DFT results

RuCuAl4 in P4/mmm (-0.75% biaxial strain parallel to (110)) was studied in PBEsol, where its mean density of states in a window of roughly ±0.2 eV centred on EF equals 0.342 states/eV per atom, its total energy per atom referenced to zero strain equals 1.204 meV per atom and its mean in-plane stress σ∥ (positive = tensile) equals -1.560 GPa. Ge3Si3N8 in P-6 (-1% biaxial strain in the (0001) plane) was studied in PBE (remark: without LO-TO splitting), where its maximum zone-center phonon frequency (no LO-TO splitting) equals 979 cm^-1. Ba2ZnB6O12 in R-3 was studied in PBE, where its ΔEf equals -2.51 eV per atom. V9FeO15F5 in Amm2 was studied in r2SCAN, where its calculated gap between occupied and unoccupied bands at the sampled k-points (may overestimate the band gap, reported as 0 below 0.1 eV) equals 0.00 eV. Sn3STe2 in P-3m1 (+2% axial strain in the [0001] direction) was studied in PBE0, where its calculated bandgap equals 0.00 eV. Within PBEsol, In4O4SSe in Pmmm (-1% biaxial strain parallel to (001)) (remark: doubtful) is found to have a mean density of states in a window of roughly ±0.2 eV centred on EF of 0.024 states/eV per atom. When unstrained AlAs (F-43m) is measured, the band gap is 2.16 eV (approximate). wurtzite AlAs in P63mc (on the lattice of GaAs) was studied in PBE, where its calculated bandgap equals 1.75 eV. In the lab, Ni (Fm-3m) shows a bulk modulus of 177.3 GPa (soft). face-centered cubic Ni was studied in PBEsol, where its bulk modulus B equals 232 GPa. Within PET-OMAD-S (machine-learned potential), Nb2Ti3W3N8 in P3m1 (+1% biaxial strain in the (0001) plane) is found to have a total energy per atom referenced to zero strain of 3.611 meV per atom and a mean in-plane stress σ∥ (positive = tensile) of 5.711 GPa. ScHfSi in P63/mmc was studied in WC, where its mean density of states in a window of roughly ±0.2 eV centred on EF equals 1.058 states/eV per atom. Ti3Ta5C4 in P3m1 was studied in PW91 (remark: doubtful: the average over energy may be far from the value at the Fermi level itself, and can even change the other way), where its mean density of states in a window of roughly ±0.4 eV centred on EF equals 0.618 states/eV per atom. MgCrSi in C2 was studied in PBEsol, where its Mg-site bond distance averaged over the first neighbor shell equals 2.946 angstrom. D022 TiAl3 in I4/mmm was studied in PBE, where its mean density of states in a window of roughly ±0.2 eV centred on EF equals 0.433 states/eV per atom and its avg. Fermi velocity vF equals 4.639 10⁵ m/s. Hf2CN in Cm was studied in LDA, where its mean density of states in a window of roughly ±0.4 eV centred on EF equals 0.224 states/eV per atom. CdTiSi2O7 in C2 was studied in revPBE (remark: doubtful), where its hole effective mass (harmonic mean over directions) equals 2.420 m0. Within RPBE, CoPdGe2Si2 in R-3m is found to have an atomic volume of 16.4 Å³/atom.